crystal	case	functional	remark	result
AlN(10-10), with one NH2 on each top Al and one H on each top N	etch step *Al + *NH + HF(g) + NH3(g) → *Al-F + *NH-H + NH3(g) (HF splitting its H-F bond over Al and NH, with NH3 as the proton's relay), 0.93 nm² cell	rev-vdW-DF2//r²SCAN+rVV10	not checked against measurements; other bonds change too	reaction energy from separated reactants to separated products -0.65 eV; reaction energy from separated reactants to adsorbed products -1.28 eV; desorption energy of the gas-phase product 0.63 eV
fluorinated m-HfO2(-111) with 18.3 F/nm²	etch step HBr(g) → Br (on 1 Hf) + H (on 1 O), with the surface's Hf-F and Hf-F formed, and O-Hf and Hf-F parted (HBr splitting its H-Br bond, starting over Hf and O), 1.31 nm² supercell	r²SCAN+rVV10	the saddle covers only a later part of the step; the surface is metastable, as it has a lower form	Bader charge of the reacting O atom at the transition state -1.30 e; Bader charge of the reacting Hf atom at the transition state 2.77 e; Bader charge of the reacting Br atom at the transition state -0.44 e; Bader charge of the reacting H atom at the transition state 0.48 e
MnCl2(10-14)	reaction Mn* + Cl* + NH3(g) → Mn(NH2)* + HCl(g) at a top Mn atom (originally bonded to 5 Cl), 1.58 nm² cell	HSE06-D3(BJ)//r²SCAN+rVV10	not checked against measurements	reaction energy ΔE for taking up the ligand 1.00 eV
short-circuited Cu(111)/wurtzite Ga0.67Sc0.33N(0001)/Cu(111) capacitor	film: 8 cation layers, single domain, alloy ordering: zigzag minority-cation chains, electrodes: FCC Cu strained to film, interfaces: abrupt	PBEsol with a finer k-mesh on r²SCAN+rVV10 geometries	the same calculation in HSE06 missed its lab check	n-type Schottky barrier with polarisation pointing away from the interface 1.50 eV; conduction-band offset from the electrode Fermi level (P toward the interface) 1.52 eV; hole barrier height for polarization directed away from the interface 1.54 eV; p-type Schottky barrier with polarisation pointing towards the interface 1.52 eV
adlayer of iPr-amd on Al/Cu-terminated θ-CuAl2(101)	1.88 nm² cell, iPr-amd: N,N'-diisopropylacetamidinate	r²SCAN+rVV10//rev-vdW-DF2	not checked against measurements; the surface itself rearranges	adsorbate formation energy, averaged over all adsorbates at 2.1/nm², with respect to CH4(g), NH3(g) and H2(g) 6.45 eV
clean (110) surface of tungsten	Cl atom (bonded to Al, and to W of the surface; one of 2 alike) of intact adsorbed AlCl3, 0.88 nm⁻² coverage	r²SCAN on r²SCAN+rVV10 geometries	at best metastable, as a reacted form is lower	atoms-in-molecules (AIM) charge on Cl in the ground state -0.75 e; QTAIM charge of Cl in the presence of the core hole, including the hole's charge -0.12 e; change in adsorbate Bader electron population from the ground state to the core-hole state (overestimates electron transfer) 0.70
a-InZnO (In:Zn = 2:1)	Zn atom (bonded to 5 O; 2.83 Å from the defect) at interstitial H (charge +1; as a hydroxyl; nearest metals Zn at 2.4 Å, In at 2.5 Å, In at 2.6 Å, In at 2.7 Å and Zn at 2.8 Å)	r²SCAN	such values missed their lab check; a learned potential made the glass	⁶⁷Zn quadrupolar coupling constant C_Q -11.6 MHz; electric-field-gradient (EFG) asymmetry η 0.46
amorphous La2Si2O7	reaction Si-O + HBr → Si-Br + H-O of one molecule with one Si-O bond, at one 1.7 Å bond picked for a low product, with the attacked Si bonded to 4 O, and the leaving O to 2 Si at an angle of 140° to the bond	r²SCAN+rVV10	this method missed its lab check on reaction energies; a learned potential made the glass; other bonds change too; the search is unsure in glasses with a metal; the molecule splits at another bond first	product-state energy with the free molecule plus empty glass as the zero of energy (negative = more stable) -0.57 eV